Calculated properties

Formula	Space group	Case	Method	Result	experimental value
ordered InP0.5As0.5	#160	-	PBE	density 4.977 g/cm3; average nearest-neighbour interatomic distance 2.607 Å; lattice parameter a 4.292 Å; lattice constant c 21.05 Å; mean bond length between the In site and its 4 nearest neighbours 2.630 Å	-
Al5 Cu1 Ru2	#25	-	PBEsol	density 6.065 g/cm3; average nearest-neighbour interatomic distance 2.570 Å; lattice parameter a 3.106 Å; b 4.109 Å; lattice constant c 8.594 Å; mean bond length between the Ru site and its 13 nearest neighbours 2.762 Å	-
bcc Ag	-	-	r2SCAN	density 10.29 g/cm3; average nearest-neighbour interatomic distance 2.828 Å; lattice parameter a 3.266 Å; minimum pair distance r_min around Ag sites 2.828 Å	Ag (Fm-3m): density 10.5 g/cm³ (pure)
NbP	P63/mmc	-	LDA	density 6.708 g/cm3; average nearest-neighbour interatomic distance 2.513 Å; lattice parameter a 3.261 Å; lattice constant c 6.659 Å; mean bond length between the Nb site and its 6 nearest neighbours 2.513 Å	NbP (tetragonal, I41md): density 6.5 g/cm³ (298 K)
C1 Ta1	#194	initial structure: wurtzite	PBEsol	density 12.43 g/cm3; average nearest-neighbour interatomic distance 2.126 Å; lattice parameter a 3.682 Å; lattice constant c 4.391 Å; minimum pair distance r_min around Ta sites 2.126 Å	C1 Ta1 (rock salt, Fm-3m): density 14800 kg/m³, or 14.8 g/cm³
Bi2 Cl2 Ge1 Si1	#25	-	r2SCAN+D3(BJ)	density 5.331 g/cm3; average nearest-neighbour interatomic distance 2.485 Å; lattice parameter a 3.968 Å; b 4.058 Å; lattice constant c 11.40 Å; mean bond length between the Bi site and its 2 nearest neighbours 2.670 Å	-
As3 Ga1 In5 Sb3	#8	-	PBEsol	density 5.638 g/cm3; average nearest-neighbour interatomic distance 2.650 Å; lattice parameter a 14.56 Å; b 4.412 Å; lattice constant c 12.49 Å; interaxial angle β in the conventional cell 115.1 deg	-
D019 Ti3In	-	-	PBEsol	density 6.145 g/cm3; average nearest-neighbour interatomic distance 2.893 Å; lattice parameter a 5.837 Å; lattice constant c 4.733 Å; mean bond length between the In site and its 12 nearest neighbours 2.917 Å	a = 5.92 Å (D0_19 (Ni3Sn type), 298 K, X-ray diffraction)
LiPbAlP2	Pmmm	-	LDA	density 4.457 g/cm3; average nearest-neighbour interatomic distance 2.521 Å; lattice parameter a 3.629 Å; b 4.725 Å; lattice constant c 6.585 Å; mean bond length between the P site and its 4 nearest neighbours 2.451 Å	-
Cu1 O2 Sn1	#8	-	rVV10	density 5.771 g/cm3; average nearest-neighbour interatomic distance 1.978 Å; lattice parameter a 6.038 Å; b 4.219 Å; lattice constant c 9.728 Å; interaxial angle β in the conventional cell 95.71 deg	-
Ru7 Si4	#187	-	PBE	density 8.635 g/cm3; average nearest-neighbour interatomic distance 2.427 Å; lattice parameter a 4.059 Å; lattice constant c 11.05 Å; average distance from the Ru site to the atoms in its nearest-neighbour shell 2.705 Å	-
O6 Sr1 Zr3	#123	-	PBEsol	density 5.543 g/cm3; average nearest-neighbour interatomic distance 2.200 Å; lattice parameter a 4.092 Å; lattice constant c 8.181 Å; average distance from the Zr site to the atoms in its nearest-neighbour shell 2.442 Å	-
In1 O3 Sc1	#8	-	r2SCAN	density 5.478 g/cm3; average nearest-neighbour interatomic distance 2.061 Å; lattice parameter a 12.00 Å; b 3.217 Å; lattice constant c 6.824 Å; interaxial angle β in the conventional cell 107.0 deg	-
B2 Co1 Mn1 Ni2	#8	-	PBEsol	density 8.098 g/cm3; average nearest-neighbour interatomic distance 2.086 Å; lattice parameter a 6.921 Å; b 4.191 Å; lattice constant c 4.971 Å; interaxial angle β in the conventional cell 134.0 deg	-
Hf3SnO8	Pmm2	-	PBEsol	density 9.733 g/cm3; average nearest-neighbour interatomic distance 2.040 Å; lattice parameter a 3.548 Å; b 7.178 Å; lattice constant c 5.239 Å; mean bond length between the Sn site and its 4 nearest neighbours 2.041 Å	-
TaNbSe5	I4mm	-	PBEsol	density 4.085 g/cm3; average nearest-neighbour interatomic distance 2.425 Å; lattice parameter a 6.762 Å; lattice constant c 11.89 Å; mean bond length between the Se site and its 2 nearest neighbours 2.446 Å	-
YScInN3	P3m1	-	PBEsol	density 6.353 g/cm3; average nearest-neighbour interatomic distance 2.306 Å; lattice parameter a 3.322 Å; lattice constant c 7.950 Å; mean bond length between the In site and its 6 nearest neighbours 2.342 Å	-
Hf1 Te6 Ti1 Zr1	#156	-	PBE+D3(BJ)	density 7.330 g/cm3; average nearest-neighbour interatomic distance 2.836 Å; lattice parameter a 3.816 Å; lattice constant c 19.46 Å; mean bond length between the Te site and its 3 nearest neighbours 2.836 Å	-
1T-NbSe2	-	-	PBE+D3(BJ)	density 6.695 g/cm3; average nearest-neighbour interatomic distance 2.597 Å; lattice parameter a 3.425 Å; lattice constant c 6.123 Å; mean bond length between the Se site and its 3 nearest neighbours 2.597 Å	a = 3.53, c = 6.29 Å (CdI2 type, listed with 1050 C); NbSe2 (P63/mmc): density 6.3 g/cm³
B4 Cr4 Fe1 Mn1	#83	-	PBEsol	density 6.995 g/cm3; average nearest-neighbour interatomic distance 2.024 Å; lattice parameter a 5.457 Å; lattice constant c 2.886 Å; mean bond length between the Cr site and its 6 nearest neighbours 2.167 Å	-
Mo1 Nb1 S2 Se2	#187	-	PBE+D3(BJ)	density 5.951 g/cm3; average nearest-neighbour interatomic distance 2.496 Å; lattice parameter a 3.291 Å; lattice constant c 12.22 Å; mean bond length between the Nb site and its 6 nearest neighbours 2.465 Å	-
N3 Ru2 Zr1	#71	-	PBEsol	density 9.137 g/cm3; average nearest-neighbour interatomic distance 2.107 Å; lattice parameter a 3.255 Å; b 4.332 Å; lattice constant c 8.646 Å; mean bond length between the Ru site and its 6 nearest neighbours 2.137 Å	-
B2 NaI	-	-	PBE	density 3.707 g/cm3; average nearest-neighbour interatomic distance 3.520 Å; lattice parameter a 4.065 Å; mean bond length between the Na site and its 8 nearest neighbours 3.520 Å	NaI (Fm-3m): density 3.67 g/cm³ (undoped)
ScGaN2	P-3m1	-	PBEsol	density 5.741 g/cm3; average nearest-neighbour interatomic distance 2.169 Å; lattice parameter a 3.089 Å; lattice constant c 14.99 Å; mean bond length between the Ga site and its 6 nearest neighbours 2.149 Å	-
In2AlN3	C2/m	-	r2SCAN	density 7.281 g/cm3; average nearest-neighbour interatomic distance 2.140 Å; lattice parameter a 10.04 Å; b 4.491 Å; lattice constant c 6.362 Å; interaxial angle β in the conventional cell 108.2 deg	-
ScGaAl4N6	Cm	-	PBEsol	density 3.807 g/cm3; average nearest-neighbour interatomic distance 1.908 Å; lattice parameter a 5.536 Å; b 9.601 Å; lattice constant c 5.033 Å; interaxial angle β in the conventional cell 90.09 deg	-
TiGe2N4	R3m	-	PBE	density 5.557 g/cm3; average nearest-neighbour interatomic distance 1.952 Å; lattice parameter a 5.942 Å; lattice constant c 14.61 Å; average distance from the Ti site to the atoms in its nearest-neighbour shell 2.011 Å	-
Co2SiO4	Fd-3m	-2% uniaxial strain along [001]	PBE	density 5.173 g/cm3; average nearest-neighbour interatomic distance 1.775 Å; min. Co–1NN distance 2.063 Å; longest center-to-vertex distance in the Co coordination polyhedron 2.112 Å; average Poisson strain 0.679 %	unstrained Co2SiO4 (spinel, Fd-3m): density 5.17 g/cm³
FeCo3	P-3m1	P-3m1 order with 25% unlike pairs	PBE	density 8.695 g/cm3; average nearest-neighbour interatomic distance 2.472 Å; lattice parameter a 2.494 Å; lattice constant c 16.49 Å	-
Co3 Cu3 Sb2	#99	-	PBEsol	density 9.688 g/cm3; average nearest-neighbour interatomic distance 2.595 Å; lattice parameter a 3.740 Å; lattice constant c 7.487 Å; mean bond length between the Cu site and its 12 nearest neighbours 2.671 Å	-
GeV2Te4	I-4m2	-	PBEsol	density 6.516 g/cm3; average nearest-neighbour interatomic distance 2.724 Å; lattice parameter a 5.578 Å; lattice constant c 11.22 Å; mean bond length between the V site and its 6 nearest neighbours 2.765 Å	-
B7 In1 N8	#44	-	r2SCAN+D3(BJ)	density 3.063 g/cm3; average nearest-neighbour interatomic distance 1.498 Å; lattice parameter a 2.612 Å; b 26.62 Å; lattice constant c 4.718 Å; mean bond length between the In site and its 3 nearest neighbours 1.779 Å	-